First-principles data

Within rev-vdW-DF2, the band of the C-H stretch of CH3 bonded to Si (one mode per cell) at the reacting site after the step O-H* + HfCl4 → O-HfCl3* + HCl on α-cristobalite SiO2(101) with 2.4 OSiMe3 and 2.4 OH per nm² (1.6 nm² cell) (remark: not checked against measurements; one of several forms of this termination; the product may have lower forms) is found to have an infrared intensity (per cell, field normal to the surface) of 0.8 km/mol.